Simulation summary

KAuCdSe2 (P2/c, monoclinic); PBEsol; formation energy -0.62 eV/atom
VCo2Ge (Fm-3m, cubic); LDA (remark: doubtful); formation energy -0.29 eV/atom
Na3NiO2 (P42/mnm, tetragonal); r2SCAN; formation energy -1.23 eV/atom
Rb2CaBr4 (I4/mmm, tetragonal); PBEsol; formation energy -2.00 eV/atom
ordered Hf0.75Zr0.25Fe (I4/mmm, tetragonal), ordered I4/mmm structure with 50% unlike-atom pairs; LDA (remark: doubtful: it includes the strain energy of another functional's geometry); formation energy -0.36 eV/atom
RhPt3 (Pmmn, orthorhombic); MACE-MPA-0 (machine-learned potential); formation energy 0.05 eV/atom
FeGaSn (Pmmm, orthorhombic); LDA (remark: not the ground state; doubtful); formation energy -0.05 eV/atom
O3-NaTiO2 (R-3m, rhombohedral); PBEsol; formation energy -2.56 eV/atom
Hf2CoRh (P4/mmm); RPA@r2SCAN; formation energy -0.58 eV/atom
BaPtZn3 (Pm-3m, cubic); r2SCAN; formation energy -0.50 eV/atom
NbCu3 (Fm-3m, cubic); PET-OMAD-S (machine-learned potential); formation energy 0.09 eV/atom
SbInPAs (R3m); r2SCAN-L (remark: doubtful: it includes the strain energy of another functional's geometry); formation energy 0.06 eV/atom
YGe3O6H3 (R3m, rhombohedral); PBEsol; formation energy -1.46 eV/atom
Co2N (Pbcn, orthorhombic); PBEsol; formation energy -0.06 eV/atom
SrMgCoGa2 (P4/mmm), spins ferromagnetic; PBEsol; formation energy -0.28 eV/atom
TiNi6As (P4/mmm, tetragonal); PBEsol; formation energy -0.36 eV/atom
Re3Ge (Pm-3n); PBEsol; formation energy 0.48 eV/atom
CaSe2 (C2/c, monoclinic); TM (remark: doubtful: it includes the strain energy of another functional's geometry); formation energy -1.33 eV/atom
Ti3Ag2Al (P4/mmm, tetragonal); r2SCAN; formation energy -0.09 eV/atom
CoPb2 (C2/m, monoclinic); HSE06 (remark: doubtful: it relaxed to a cell whose proportions differ from the given one's by over 8%); formation energy 0.14 eV/atom
HgSc4P4Te (R3m, rhombohedral); HSE06; formation energy -1.07 eV/atom
CsRb2IrO4 (I-4m2, tetragonal); r2SCAN; formation energy -1.37 eV/atom
Ti2ZnGa3 (Cmmm, orthorhombic); MACE-MPA-0 (machine-learned potential); formation energy -0.42 eV/atom
V5RuSi2 (P-4m2, tetragonal); RPA@r2SCAN; formation energy -0.54 eV/atom
Ca3MgZn3 (Imm2, orthorhombic); SOGGA11 (remark: doubtful: it includes the strain energy of another functional's geometry); formation energy -0.19 eV/atom
Cd3Be5Te8 (R3m); PBEsol; formation energy -0.28 eV/atom
Co7Ge3Si (P-6m2, hexagonal); PBEsol; formation energy -0.24 eV/atom
Hf3TaAl2C2 (P-3m1, trigonal), ordered P-3m1 structure with 17% unlike-atom pairs; PBEsol; formation energy -0.69 eV/atom
Ti3Ru4Pt2Al3 (P-3m1, trigonal); MACE-MPA-0 (machine-learned potential); formation energy -0.90 eV/atom
C16H22Br6F2N2Pb (P-1, triclinic); rVV10; formation energy -0.35 eV/atom
Zr2Ti2Ru3N7 (R3m); r2SCAN; formation energy -0.89 eV/atom
TaRh (P4/mmm, tetragonal); optB88-vdW (remark: doubtful: it includes the strain energy of another functional's geometry); formation energy -0.46 eV/atom